Simulation summary

formula & case & functional & remark & ε(+2/+1) − E_VBM, ZnO [eV] & energy from the +2/+1 defect transition level up to the ZnO CBM [eV] & (+2/+1) charge transition level above the VBM of amorphous Al₂O₃ [eV] & CTL (+2/+1) depth below the a-Al₂O₃ CBM [eV] & ε(+2/0) − E_VBM, ZnO [eV] & energy from the +2/0 defect transition level up to the ZnO CBM [eV] \\
\hline
an O vacancy near the interface of amorphous Al2O3 on ZnO(11-20) & 1.7 Å into the amorphous Al2O3 from interface 1, at a site bonded to 3 Al & HSE06 & one site in one model; one charge is only metastable; a nearby site is lower; a lower state of another sort isn't counted; a lower structure may be missing; this method missed its lab check & 3.65 & -1.13 & 3.49 & 1.95 & 3.21 & -0.69 \\